DFT results

compound, space group, case, functional, remark, result
beta-molybdenum diboride, "R-3m, No. 166", -, WC, -, density of electronic states g(E) within roughly 0.4 eV on either side of the Fermi level 0.294 states/eV per atom
Hf3Zr3FeBi2, "P31m, No. 157", "Ti replacing Zr (TiZr), 1 in 9", HSE06, -, density of electronic states g(E) within roughly 0.4 eV on either side of the Fermi level 0.486 states/eV per atom
CrRu2Zn, "P4/mmm, No. 123", -, LDA, -, density of electronic states g(E) within roughly 0.4 eV on either side of the Fermi level 0.888 states/eV per atom
Si3C, "P-3m1, No. 164", "As replacing Si (AsSi) (next to 1 C), 4.17% As", vdW-DF-C09, -, density of electronic states g(E) within roughly 0.4 eV on either side of the Fermi level 0.234 states/eV per atom
Ti3In, "Pm-3m, No. 221", "neutral Ti antisite on the In site (TiIn), 32-atom cell", PBEsol, -, density of electronic states g(E) within roughly 0.4 eV on either side of the Fermi level 1.318 states/eV per atom
Mg3Pt3Zn2, "P63/mcm, No. 193", -, LDA, -, density of electronic states g(E) within roughly 0.4 eV on either side of the Fermi level 0.352 states/eV per atom
TiMo3S6Te2, "P1, No. 1", "neutral Mo vacancy (VMo) (site 3 of 3), 24-atom cell", r²SCAN+D3(BJ), "doubtful: the cell, or its vacuum, may be too small for this result", density of electronic states g(E) within roughly 0.4 eV on either side of the Fermi level 0.519 states/eV per atom
Ag5Cu2Al7, "P-6m2, No. 187", "Hg replacing Al (HgAl) (site 4 of 4), 3.57% Hg", PBEsol, -, density of electronic states g(E) within roughly 0.4 eV on either side of the Fermi level 0.246 states/eV per atom
Y2NO, R-3m, "Cl substituting for N, 1 in 7", LDA, -, density of electronic states g(E) within roughly 0.4 eV on either side of the Fermi level 0.259 states/eV per atom
Pd4Ni2Pt3, "Fmm2, No. 42", -, PBEsol, -, density of electronic states g(E) within roughly 0.4 eV on either side of the Fermi level 1.499 states/eV per atom; spin polarisation of the electronic states near the Fermi level -31.50 %; GH 76.31 GPa; E_VRH 206.2 GPa; highest Γ-point phonon frequency of the simulation cell 215.0 cm^-1; highest spin moment of any atom 0.872 μB
HfNiAl5, "P4/mmm, No. 123", "Sc replacing Hf (ScHf), 1 in 4", optB88-vdW, -, density of electronic states g(E) within roughly 0.4 eV on either side of the Fermi level 0.351 states/eV per atom
Sr2Cu3O5, "Cmmm, No. 65", -, PBEsol+D3, -, density of electronic states g(E) within roughly 0.4 eV on either side of the Fermi level 0.276 states/eV per atom
NiAs-type titanium monosulphide, -, "Se replacing S (SeS), 4.17% Se", HSE06, -, density of electronic states g(E) within roughly 0.4 eV on either side of the Fermi level 0.369 states/eV per atom
ordered PdBiTe0.5Se0.5, "P21, No. 4", -, optB88-vdW, -, density of electronic states g(E) within roughly 0.4 eV on either side of the Fermi level 0.436 states/eV per atom; PdBiSe–PdBiTe mixing energy (P213 endmembers as reference) 9.698 meV per atom
SrMg2Rh, "R3m, No. 160", "Ca replacing Mg (CaMg) (site 1 of 2), 1 in 16", r²SCAN+SOC, -, density of electronic states g(E) within roughly 0.4 eV on either side of the Fermi level 0.480 states/eV per atom
MgHfAl2, P4/mmm, "Ag substituting for Mg, 1 in 8", r²SCAN+SOC, -, density of electronic states g(E) within roughly 0.4 eV on either side of the Fermi level 0.292 states/eV per atom